DFT results

amorphous InGaZnO4 generated with a cooling rate of 270 K/ps, O atom (neighbours Ga at 1.82 Å (which has 3 O), Zn at 2.07 Å (4 O), Zn at 2.12 Å (5 O), In at 2.38 Å (6 O); 2.65 Å from the defect) at an O vacancy (charge +1; the missing O was bonded to 2 Ga and 1 Zn; nearest metals Ga at 1.8 Å, Ga at 2.0 Å, Zn at 2.5 Å, Zn at 3.1 Å and In at 3.3 Å); LAK on r2SCAN geometries (remark: not checked against measurements; a learned potential made the glass; this form is never the stable one in HSE06); isotropic ¹⁷O hyperfine coupling: -39.6 MHz; principal ¹⁷O hyperfine value (smallest in size): -24.2 MHz; principal ¹⁷O hyperfine value (middle in size): -24.7 MHz; principal ¹⁷O hyperfine value (largest in size): -69.9 MHz